DFT results

formula; symmetry; system; functional; nearest-neighbour distance dNN of Pt (neighbour: O), charge -1 [Å]; off-center displacement of Pt (charge state -1) [Å]; nearest-neighbour distance dNN of Pt (neighbour: O), charge -2 [Å]; off-center displacement of Pt (charge state -2) [Å]; nearest-neighbour distance dNN of Pt (neighbour: O), charge -3 [Å]; off-center displacement of Pt (charge state -3) [Å]
ZrSiO₄; I4₁/amd, no. 141; Pt(Si) center; DD-RSH-CAM; 1.92; 0.00; 1.98; 0.00; 1.94; 0.85